First-principles data

According to r²SCAN, Ni3Zn5 (Cmmm) has a line resistivity at 8 nm linewidth and 300 K (square cross-section, r2SCAN) of 16.3 micro-ohm cm.